{"compound": "amorphous Si3N4 surface with 4.3 NH2 nm⁻² and 4.3 NH nm⁻²", "system": "reaction [C5H7O2]* + Ru(chd)(CO)3 → [C5H7O2]Ru(chd)(CO)2* + CO (Ru(chd)(CO)3 = tricarbonyl(1,3-cyclohexadiene)ruthenium) at a full inhibitor layer of acetylacetone (enol) (bound by Hacac + NH2* → C5H7O2* + NH3; 3.4 per nm²), less one molecule per cell,, 1.16 nm² slab cell, gas phase at 10 Pa", "method": "transition-state theory on ωB97M-V//r²SCAN+rVV10", "remark": "not checked against measurements; a lower path may exist; from a constrained structure, not a true saddle; its edge-sharing tetrahedra may be unusually reactive; one patch of a glass that a learned potential made; the separated products may be too high; the slab has a lower form; with estimated vibrations", "log10 of the net rate per site in s⁻¹ at 150 °C, ignoring competing reactions": -14.0, "log10 of the net rate per site in s⁻¹ at 250 °C, ignoring competing reactions": -11.5, "log10 of the net rate per site in s⁻¹ at 350 °C, ignoring competing reactions": -9.7}
{"compound": "TiN(111), with a full layer of O in the places of the next N, and H on one O in three", "system": "reaction Ru(tmm)(CO)3 → Ru(tmm)(CO)2* + CO (Ru(tmm)(CO)3 = tricarbonyl(trimethylenemethane)ruthenium), 0.93 nm² cell, gas at 10 Pa", "method": "transition-state theory on r²SCAN+rVV10", "remark": "this method missed its lab check on sticking probabilities; a structure isn't fully relaxed; an approximate top, which may be no true saddle; with estimated vibrations", "log10 of the net rate per site in s⁻¹ at 150 °C, ignoring competing reactions": -13.8, "log10 of the net rate per site in s⁻¹ at 250 °C, ignoring competing reactions": -11.3, "log10 of the net rate per site in s⁻¹ at 350 °C, ignoring competing reactions": -9.5, "log10 of the net rate per site in s⁻¹ at 450 °C, ignoring competing reactions": -8.2}
{"compound": "amorphous HfO2 with 6.7 OH per nm²", "system": "reaction O-H* + Hf(NMe2)4 → O-Hf(NMe2)3* + HNMe2 (Hf(NMe2)4 = tetrakis(dimethylamido)hafnium) at a full inhibitor layer of hexamethyldisilazane (bound by SiMe3(NHSiMe3) + H* → SiC3H9* + SiC3H11N; 2.5 per nm²), less one molecule per cell,, 1.19 nm² cell, gas at 10 Pa", "method": "transition-state theory on rev-vdW-DF2//r²SCAN+rVV10", "remark": "not checked against measurements; from a constrained structure, not a true saddle; one patch of a glass that a learned potential made; the separated products may be too high; the top may be a constrained point on the way into the layer; with estimated vibrations", "log10 of the net rate per site in s⁻¹ at 150 °C, ignoring competing reactions": 1.0, "log10 of the net rate per site in s⁻¹ at 250 °C, ignoring competing reactions": -0.2, "log10 of the net rate per site in s⁻¹ at 350 °C, ignoring competing reactions": -1.1}
{"compound": "amorphous Al2O3 with 7.2 OH per nm²", "system": "reaction [C4H9O3P]H* + MoF6 → [C4H9O3P]MoF5* + HF at a full inhibitor layer of butylphosphonic acid (bound by BuPO3H2 + OH* → PC4H10O3* + H2O; 5.4 per nm²), 1.11 nm² cell, gas at 10 Pa", "method": "transition-state theory on r²SCAN+rVV10", "remark": "not checked against measurements; one patch of a glass that a learned potential made; the reference layer relaxed to a lower form; the slab has a lower form; with estimated vibrations", "log10 of the net rate per site in s⁻¹ at 250 °C, ignoring competing reactions": -10.5, "log10 of the net rate per site in s⁻¹ at 400 °C, ignoring competing reactions": -8.2, "log10 of the net rate per site in s⁻¹ at 550 °C, ignoring competing reactions": -6.8}
{"compound": "Cu2O(100) with 5.6 bridging OH per nm² (a model of copper's native oxide)", "system": "reaction Mo(NMe2)4 → Mo(NMe2)3* + NMe2* (with further changes of bonds; Mo(NMe2)4 = tetrakis(dimethylamido)molybdenum), 1.43 nm² cell, gas at 10 Pa", "method": "transition-state theory on optB88-vdW//r²SCAN+rVV10", "remark": "r2SCAN+rVV10 missed its lab check on sticking probabilities; a lower path may exist; its electronic state is in doubt; other bonds change too; the product can fall back, so it assumes a further step that takes 1 s; with estimated vibrations", "log10 of the net rate per site in s⁻¹ at 150 °C, ignoring competing reactions": -0.1, "log10 of the net rate per site in s⁻¹ at 250 °C, ignoring competing reactions": -1.3, "log10 of the net rate per site in s⁻¹ at 350 °C, ignoring competing reactions": -3.6, "log10 of the net rate per site in s⁻¹ at 450 °C, ignoring competing reactions": -5.4}
{"compound": "pristine W(110)", "system": "reaction [C2H5O]* + MoCl5 → Cl* + [C2H5O]MoCl4 at a full inhibitor layer of ethanol (bound by EtOH → C2H5O* + ½ H2; 6.7 per nm²), 1.48 nm² slab cell, gas phase at 10 Pa", "method": "transition-state theory on optB88-vdW//r²SCAN+rVV10", "remark": "not checked against measurements; a lower path may exist; each molecule is taken to wait as the bound ion; from a constrained structure, not a true saddle; other bonds change too; the adsorbed precursor is ionized, so this holds only at about one per cell; the separated products may be too high; with estimated vibrations", "log10 of the net rate per site in s⁻¹ at 250 °C, ignoring competing reactions": -5.9, "log10 of the net rate per site in s⁻¹ at 400 °C, ignoring competing reactions": -2.1, "log10 of the net rate per site in s⁻¹ at 550 °C, ignoring competing reactions": -1.3}
{"compound": "pristine Cu(111)", "system": "reaction Hf(NMe2)4 → C8H23HfN4* + H* (by C-H scission; Hf(NMe2)4 = tetrakis(dimethylamido)hafnium) at a full inhibitor layer of trichloro(propyl)silane (bound by Si(nPr)Cl3 → SiC3H7Cl2* + Cl*; 2.0 per nm²), 1.48 nm² slab cell, gas phase at 10 Pa", "method": "transition-state theory on r²SCAN+rVV10", "remark": "not checked against measurements; an unconfirmed saddle; assumes that the H is carried off; the inhibitors move aside, over an unknown barrier; with estimated vibrations", "log10 of the net rate per site in s⁻¹ at 150 °C, ignoring competing reactions": -2.9, "log10 of the net rate per site in s⁻¹ at 250 °C, ignoring competing reactions": -3.4, "log10 of the net rate per site in s⁻¹ at 350 °C, ignoring competing reactions": -3.7}
{"compound": "Ru(0001), with a quarter layer of O in hcp hollows (2×2)", "system": "reaction MoOCl4 → MoCl4* + O*, 1.01 nm² cell, gas at 10 Pa", "method": "transition-state theory on r²SCAN+rVV10", "remark": "this method missed its lab check on sticking probabilities; a higher saddle may lie on the way; the product can fall back, so it assumes a further step that takes 1 s; with estimated vibrations", "log10 of the net rate per site in s⁻¹ at 150 °C, ignoring competing reactions": -1.3, "log10 of the net rate per site in s⁻¹ at 250 °C, ignoring competing reactions": -0.9, "log10 of the net rate per site in s⁻¹ at 350 °C, ignoring competing reactions": -0.6, "log10 of the net rate per site in s⁻¹ at 450 °C, ignoring competing reactions": -0.4}
{"compound": "amorphous MoO3 with 4.1 OH per nm² (a model of molybdenum's native oxide)", "system": "reaction O-H* + Hf(NMe2)4 → O-Hf(NMe2)3* + HNMe2 (Hf(NMe2)4 = tetrakis(dimethylamido)hafnium) at a full inhibitor layer of ethanol (bound by EtOH + OH* → C2H5O* + H2O; 3.4 per nm²), less one molecule per cell,, 1.46 nm² cell, gas at 10 Pa", "method": "transition-state theory on r²SCAN+rVV10", "remark": "not checked against measurements; a structure isn't fully relaxed; from a constrained structure, not a true saddle; may be too low, as electrons probably enter the slab's coarsely sampled conduction band; one patch of a glass that a learned potential made; the true top may be higher; with estimated vibrations", "log10 of the net rate per site in s⁻¹ at 150 °C, ignoring competing reactions": 4.1, "log10 of the net rate per site in s⁻¹ at 250 °C, ignoring competing reactions": 4.1, "log10 of the net rate per site in s⁻¹ at 350 °C, ignoring competing reactions": 4.0}
{"compound": "dried a-SiO2 with strained, exposed Si sites and 1.4 free OH/nm²", "system": "reaction Hf(NMe2)4 → HfC4H12N2* + C2H6N* + C2H6N* (Hf(NMe2)4 = tetrakis(dimethylamido)hafnium) at a full inhibitor layer of butanethiol (bound by BuSH → C4H9S* + H*; 0.7 per nm²), 1.45 nm² slab cell, gas phase at 10 Pa", "method": "transition-state theory on HSE06-D3(BJ)//r²SCAN+rVV10", "remark": "not checked against measurements; an unconfirmed saddle; one patch of a glass that a learned potential made; the product can fall back, so it assumes a further step that takes 1 s; the slab has a lower form; with estimated vibrations", "log10 of the net rate per site in s⁻¹ at 150 °C, ignoring competing reactions": -2.1, "log10 of the net rate per site in s⁻¹ at 250 °C, ignoring competing reactions": -2.7, "log10 of the net rate per site in s⁻¹ at 350 °C, ignoring competing reactions": -5.5}
{"compound": "pristine Co(0001)", "system": "reaction [C2H3O2]* + MoCl5 → Cl* + [C2H3O2]MoCl4* at a full inhibitor layer of acetic acid (bound by AcOH → C2H3O2* + ½ H2; 6.8 per nm²), less one molecule per cell,, 1.47 nm² slab cell, gas phase at 10 Pa", "method": "transition-state theory on r²SCAN+rVV10", "remark": "not checked against measurements; from a constrained structure, not a true saddle; the adsorbed precursor is ionized, so this holds only at about one per cell; the product can fall back, so it assumes a further step that takes 1 s; the rate leaves out the wait in a deeper state, so may be far too fast; the top may be a constrained point on the way into the layer; with estimated vibrations", "log10 of the net rate per site in s⁻¹ at 250 °C, ignoring competing reactions": 3.6, "log10 of the net rate per site in s⁻¹ at 400 °C, ignoring competing reactions": 2.5, "log10 of the net rate per site in s⁻¹ at 550 °C, ignoring competing reactions": 0.0}
{"compound": "Si(100)-(2×1):H with one H per dimer atom", "system": "reaction Si-H* + Mo(MeCp)(CO)2(NO) → Si-Mo(CO)2(NO)* + MeCpH (Mo(MeCp)(CO)2(NO) = dicarbonyl(methylcyclopentadienyl)(nitrosyl)molybdenum), 1.18 nm² slab cell, gas phase at 10 Pa", "method": "transition-state theory on optB88-vdW//r²SCAN+rVV10", "remark": "r2SCAN+rVV10 missed its lab check on sticking probabilities; with estimated vibrations", "log10 of the net rate per site in s⁻¹ at 150 °C, ignoring competing reactions": -17.9, "log10 of the net rate per site in s⁻¹ at 250 °C, ignoring competing reactions": -14.7, "log10 of the net rate per site in s⁻¹ at 350 °C, ignoring competing reactions": -12.5, "log10 of the net rate per site in s⁻¹ at 450 °C, ignoring competing reactions": -10.9}
{"compound": "hydroxylated monoclinic ZrO2 (-111) surface with a bridging OH density of 4.5 nm⁻²", "system": "reaction O-H* + Ru(EtCp)2 → O-Ru(EtCp)* + EtCpH (Ru(EtCp)2 = bis(ethylcyclopentadienyl)ruthenium) at a full inhibitor layer of bis(dimethylamino)dimethylsilane (bound by SiMe2(NMe2)2 + H* → SiC4H12N* + C2H7N; 2.3 per nm²), 1.33 nm² slab cell, gas phase at 10 Pa", "method": "transition-state theory on ωB97M-V//r²SCAN+rVV10", "remark": "not checked against measurements; from a constrained structure, not a true saddle; the final products' energy is unknown; the reference layer relaxed to a lower form; with estimated vibrations", "log10 of the net rate per site in s⁻¹ at 150 °C, ignoring competing reactions": -77.1, "log10 of the net rate per site in s⁻¹ at 250 °C, ignoring competing reactions": -62.7, "log10 of the net rate per site in s⁻¹ at 350 °C, ignoring competing reactions": -52.9}